DFT results

At the B2GP-PLYP-D3(BJ)//ωB97X-D3(BJ) level, the gas-phase dissociative ionization e⁻ + MgCl(NiPr2) → Mg(NiPr2)⁺ (rearranged) + Cl + 2 e⁻ (remark: not checked against measurements) shows a thermodynamic threshold energy at 0 K of 11.33 eV. According to ωB97M-V/SMD//B3LYP-D4, the second transition state in the aqueous cleavage of the Si-N bond of Si(NH2)F2-NHSiH3 (a cluster model of silicon nitride) by H3PO4 with H3O⁺ (3 further explicit waters, etchant at 1 mol/L, its parts already together, associative path; at this point: H transfer) has a Wiberg bond index of the Si–N bond to the leaving group of 0.68, a partial charge on the central Si from IAO population analysis of 1.94 e and a charge of the departing N atom in the intrinsic atomic orbital basis of -1.08 e. According to r2SCAN+rVV10, the band of the Mo-O stretch of O bonded to Mo and Si (mixed with the Si-O stretch of O bonded to Mo and Si; bend of OH bonded to Si; one mode per cell) at the reacting site after the step O-H* + MoCl5 → O-MoCl4* + HCl on α-cristobalite SiO2(101) slab bearing 4.9 single silanols (≡Si-OH) per square nanometer of surface (1.6 nm² cell) (remark: not checked against measurements; the product may have lower forms) has an IR intensity per cell with the field normal to the surface of 350 km/mol. According to LAK on r2SCAN geometries, an O atom (bonded to 3 In and 1 Ga at 2.02 to 2.64 Å) in a-InGaO (In:Ga = 3:1) (defect-free, quenched sample 5) (remark: such values missed their lab check; a learned potential made the glass) has a ¹⁷O quadrupolar coupling constant C_Q of 2.43 MHz. At the r2SCAN level, an extra Ga atom in amorphous Ni55W45 (relaxed from the largest voids, mean over sites) (remark: not checked against measurements; a learned potential made the glass) shows an E_sol (ref. bulk Ga) of -0.40 eV. At the r2SCAN with semicore states level, an O atom (bonded to 2 In, 1 Ga and 1 Zn at 1.87 to 2.50 Å) in amorphous InGaZnO_x (In/Ga/Zn molar ratio 1/2/1) (defect-free, quenched sample 6) (remark: such values missed their lab check; a learned potential made the glass; the sign means little, as η is near 1) shows a ¹⁷O quadrupolar coupling constant C_Q of 2.53 MHz. At the optB88-vdW//rev-vdW-DF2 level, the surface reaction N2H4* → NH2NH* + H* on the (0001) face of ruthenium at an initial methylcyclopentadienyl (MeCp) coverage of 1.9 nm⁻² (1.59 nm² cell) (remark: the same calculation in rev-vdW-DF2 missed its lab check on clean surfaces' barriers) shows a barrier height from the adsorbed reactant to the transition state of 0.74 eV and a reverse activation barrier from the separately adsorbed products of 1.60 eV. According to HSE06, Li on Al's site next to S on N's site in wurtzite AlN (space group P63mc) (charge +1, spin 1, about Cs symmetry, nucleus: N with 4 Al at 1.87 to 1.90 Å, 2.91 Å from the atom with the most spin, mean of 2 alike) has a ¹⁴N principal hyperfine coupling constant (smallest in magnitude) of 0.08 MHz, a nitrogen-14 hyperfine interaction tensor eigenvalue with the middle absolute value of 0.10 MHz, a largest-magnitude principal value of the ¹⁴N hyperfine tensor of 2.98 MHz and a core-polarization contribution to the ¹⁴N isotropic hyperfine coupling constant of -0.87 MHz. According to rev-vdW-DF2, atomic S on the Si-terminated PtSi(011) surface (axes b < a < c, 1.3 S atoms/nm², most stable site) has a maximum relaxation distance of any host atom of 0.07 angstrom and a lattice distortion energy of the host of 0.05 eV. According to LDA, polar orthorhombic (Pca21) HfO2 with Si on 6.25% of the cation sites and Ti on 6.25% of the cation sites (stress-free, one quasi-random Hf28Si2Ti2O64 cell) (remark: not checked against measurements; the polar phase is strongly distorted) has a direction-averaged optical permittivity of 5.17. According to LAK on r2SCAN geometries, a Ga atom (bonded to 4 O; 3.46 Å from the defect) at an O vacancy holding one H (charge +1; as H on metal; the missing O was bonded to 1 Ga and 3 Zn; nearest metals Zn at 1.7 Å, Zn at 2.0 Å, Ga at 2.1 Å, Zn at 2.9 Å and Ga at 3.4 Å) in a-GaZnO (Ga:Zn = 1:1) (remark: such values missed their lab check; a learned potential made the glass; the sign means little, as η is near 1) has a nuclear quadrupole coupling constant C_Q of ⁷¹Ga of -8.4 MHz. According to ωB97M-V/C-PCM//B3LYP-D4 with no outer waters, the aqueous-phase ligand exchange between [NbO(C3H2O4)(OH)(H2O)2] and C3H4O4 yielding [NbO(C3H2O4)(C3H3O4)(H2O)2] + H2O (ligand, in any protonation state: malonate) (remark: not checked against measurements, and ωB97M-V/SMD's mean absolute error on binding constants is 9.3 log units) has a log K at 25 °C of 1.9. At the r2SCAN level, an In atom (bonded to 5 O; to 6 O without the defect; 3.68 Å from the defect) at interstitial H (charge -1; as a hydroxyl; nearest metals Ga at 2.1 Å, Ga at 2.3 Å, In at 2.4 Å, Zn at 2.7 Å and Zn at 3.2 Å) in amorphous InGaZnO_x (In/Ga/Zn molar ratio 2/3/1) (remark: such values missed their lab check, which had only other elements; a learned potential made the glass; the structure isn't a minimum in HSE06; metals trap two of the electrons, and in HSE06 such forms are almost never as stable as charge +1; the sign means little, as η is near 1) shows a ¹¹⁵In NMR quadrupolar coupling parameter C_Q of 265 MHz and an EFG asymmetry parameter η of 0.92. According to r2SCAN on r2SCAN+rVV10 geometries, a C atom (in C2H6Al; bonded to 3 H and Al) of reacted AlMe2Cl (split into C2H6Al (on F, O and Zn) and Cl (on Zn)) on fluorinated wurtzite ZnO(10-10) slab, 11.9 F per nm² (coverage 0.75 per nm²) (remark: the surface is metastable, as it has a lower form; other products may be lower) has a ground-state Bader charge of C of -0.77 e, a Bader charge of C with the core hole (hole charge included) of -1.38 e and a gain in QTAIM electron population of the adsorbate due to the core hole (exaggerates the charge transfer) of 0.16. At the HSE06 level, a trivalent carbon defect bonded to three silicon atoms near the interface of SiO2 on the polar faces of 4H-SiC (0.8 Å into the 4H-SiC from interface 2, the C face, (000-1), of 4H-SiC against SiO2, total charge 0, reaction: C-H + H2O → C-OH + H2) (remark: one path at one site in one model; a lower spin state wasn't relaxed; not checked against measurements) shows a forward energy barrier of 6.41 eV and a reverse barrier of 4.00 eV. According to HSE06, the Ga–C complex (Ga_Zr–C_O) in monoclinic ZrO2 (charge 0, spin 1/2, on the O site with 3 Zr at a mean 2.09 Å, about C1 symmetry, nucleus: O with 3 Zr at 2.10 to 2.19 Å, 2.77 Å from the atom with the most spin) (remark: this charge is never the stable one) has a Np↑ − Np↓ in the atom's PAW sphere of 0.026 electrons.